Calculated properties

| crystal | symmetry | system | method | remark | hole eff. mass (directional harmonic avg.) [m_e] |
|---|---|---|---|---|---|
| Cs2PtC2 | P-3m1 | - | SCAN | doubtful | 0.353 |
| GeN$_{4}$Si$_{2}$ | P2$_{1}$/m, no. 11 | under biaxial strain of +2% in the (001) plane | vdW-DF | - | 1.089 |
| O$_{9}$Pb$_{2}$SrZr$_{3}$ | P4/mmm, no. 123 | - | DFT (PBE) | doubtful | 1.610 |
| H$_{2}$O$_{4}$Te | P2$_{1}$2$_{1}$2$_{1}$, no. 19 | under biaxial strain of -0.75% in the (001) plane | r²SCAN+D3(BJ) | doubtful | 5.364 |